Q: What does DFT-PBEsol give for TeP<sub>2</sub>O<sub>6</sub>F<sub>2</sub> in No. 147?
A: The calculated minimum direct energy gap is 3.870 eV.

Task: estimate the MS0 result for AsGa<sub>3</sub>N<sub>4</sub> in No. 160 (in the unit cell of InGa<sub>3</sub>N<sub>4</sub>) (remark: doubtful: the gap is so narrow that the bands may be crossed or inverted).
Answer: calculated minimum direct energy gap 0.578 eV

Q: What does DFT-HSE06 give for LuScTa<sub>2</sub>O<sub>8</sub> in No. 119?
A: The calculated minimum direct energy gap is 5.748 eV.

Q: What does DFT-HSE06 give for MgHgSi<sub>2</sub>Sb<sub>4</sub> in No. 82?
A: The calculated minimum direct energy gap is 0.860 eV and the directional harmonic mean hole mass ⟨1/m<sub>h</sub>*⟩⁻¹ is 0.138 mₑ.